Compound; Space group; System; Functional; Result
ordered GaP0.875Sb0.125; I-42m; (001) plane strained biaxially by +1.6%; r2SCANh; calculated smallest direct gap 1.847 eV
Nb3W4Mo; P4/mmm; -3% strain applied along the [110] axis; PBEsol; calculated bandgap energy 0.00 eV